Computed values

We ran HSE06 on CeCl₈CuNa₂ in P1̄ and found that its size of the largest magnetic moment inside any copper atomic sphere is 0.67 μB.
We ran r2SCAN on CuIr₂Mg in C2/m and found that its unscreened intraband plasma energy is 4.85 eV, its minimum Drude plasma frequency over polarization directions is 2.88 eV, its lowest bulk plasmon energy is 15.04 eV, its localized surface plasmon resonance quality factor −ε_1/ε_2 at 633 nm is 0.22, its solar absorptivity of the opaque material is 38 % and its T_vis of a 10 nm film is 19 %.
When EuMn7O12 in Im-3 is calculated with r2SCAN+U, the wavelength of the reflectance dip is 620 nm and the R at the reflectance dip is 12 %.
When NiRh₂Sc in P4/mmm is calculated with r2SCAN, the enthalpy of formation is -0.6 eV per atom.